First-principles data

r²SCAN predicts that c-Ge (Fd-3m) at a substitutional Al doping level of 3.4×10²⁰ cm⁻³ (atomic fraction 0.781%) (periodic neutral impurities, r2SCAN lattice of the undoped host) (remark: not checked against measurements) has a computed bandgap variation arising from impurity-induced lattice strain alone of -0.002 eV.
r²SCAN gives GaAs (F-43m) with S on 3.7% of the As sites (8.1×10²⁰ cm⁻³) (periodic array of neutral dopants, at the undoped r2SCAN lattice) (remark: not checked against measurements; rough, as the carriers share unlike valleys) a computed bandgap variation arising from impurity-induced lattice strain alone of -0.028 eV.
r²SCAN predicts that O-doped GaAs (F-43m, 6.25% of As sites substituted, 1.4×10²¹ cm⁻³) (periodic neutral impurities, r2SCAN lattice of the undoped host) (remark: not checked against measurements) has a computed bandgap variation arising from impurity-induced lattice strain alone of 0.220 eV.
r²SCAN predicts that Si (Fd-3m) with Tl on 3.12% of the Si sites (1.5×10²¹ cm⁻³) (periodic array of neutral dopants, at the undoped r2SCAN lattice) (remark: not checked against measurements) has a computed bandgap variation arising from impurity-induced lattice strain alone of 0.032 eV.
r²SCAN gives c-Si (Fd-3m) at a substitutional C doping level of 2.3×10²⁰ cm⁻³ (atomic fraction 0.463%) (periodic neutral impurities, r2SCAN lattice of the undoped host) (remark: not checked against measurements) a computed bandgap variation arising from impurity-induced lattice strain alone of -0.010 eV.
r²SCAN predicts that c-Ge (Fd-3m) at a substitutional Si doping level of 6.8×10²⁰ cm⁻³ (atomic fraction 1.56%) (periodic neutral impurities, r2SCAN lattice of the undoped host) (remark: not checked against measurements) has a computed bandgap variation arising from impurity-induced lattice strain alone of 0.007 eV.
r²SCAN gives c-Si (Fd-3m) at a substitutional Ga doping level of 7.7×10²⁰ cm⁻³ (atomic fraction 1.56%) (periodic neutral impurities, r2SCAN lattice of the undoped host) (remark: not checked against measurements) a computed bandgap variation arising from impurity-induced lattice strain alone of 0.004 eV.
r²SCAN gives Si:As (Fd-3m, 3.12 at.% substitutional, N_As = 1.5×10²¹ cm⁻³) (periodic neutral impurities, r2SCAN lattice of the undoped host) (remark: not checked against measurements) a computed bandgap variation arising from impurity-induced lattice strain alone of 0.000 eV.
r²SCAN predicts that c-Si (Fd-3m) at a substitutional Te doping level of 9.2×10²⁰ cm⁻³ (atomic fraction 1.85%) (periodic neutral impurities, r2SCAN lattice of the undoped host) (remark: not checked against measurements) has a computed bandgap variation arising from impurity-induced lattice strain alone of 0.016 eV.
r²SCAN predicts that c-Si (Fd-3m) at a substitutional Sn doping level of 9.2×10²⁰ cm⁻³ (atomic fraction 1.85%) (periodic neutral impurities, r2SCAN lattice of the undoped host) (remark: not checked against measurements) has a computed bandgap variation arising from impurity-induced lattice strain alone of 0.019 eV.
r²SCAN predicts that c-Ge (Fd-3m) at a substitutional Ga doping level of 6.8×10²⁰ cm⁻³ (atomic fraction 1.56%) (periodic neutral impurities, r2SCAN lattice of the undoped host) (remark: not checked against measurements) has a computed bandgap variation arising from impurity-induced lattice strain alone of 0.000 eV.
r²SCAN gives c-Ge (Fd-3m) at a substitutional Bi doping level of 6.8×10²⁰ cm⁻³ (atomic fraction 1.56%) (periodic neutral impurities, r2SCAN lattice of the undoped host) (remark: not checked against measurements; rough, as the carriers share unlike valleys) a computed bandgap variation arising from impurity-induced lattice strain alone of -0.054 eV.
r²SCAN gives Ge (Fd-3m) with N on 1.56% of the Ge sites (6.8×10²⁰ cm⁻³) (periodic array of neutral dopants, at the undoped r2SCAN lattice) (remark: not checked against measurements) a computed bandgap variation arising from impurity-induced lattice strain alone of 0.049 eV.
r²SCAN predicts that Si (Fd-3m) with Ga on 0.463% of the Si sites (2.3×10²⁰ cm⁻³) (periodic array of neutral dopants, at the undoped r2SCAN lattice) (remark: not checked against measurements) has a computed bandgap variation arising from impurity-induced lattice strain alone of 0.001 eV.
r²SCAN gives c-Si (Fd-3m) at a substitutional Te doping level of 2.3×10²⁰ cm⁻³ (atomic fraction 0.463%) (periodic neutral impurities, r2SCAN lattice of the undoped host) (remark: not checked against measurements) a computed bandgap variation arising from impurity-induced lattice strain alone of 0.004 eV.
r²SCAN predicts that c-Ge (Fd-3m) at a substitutional P doping level of 6.8×10²⁰ cm⁻³ (atomic fraction 1.56%) (periodic neutral impurities, r2SCAN lattice of the undoped host) (remark: not checked against measurements; rough, as the carriers share unlike valleys) has a computed bandgap variation arising from impurity-induced lattice strain alone of -0.006 eV.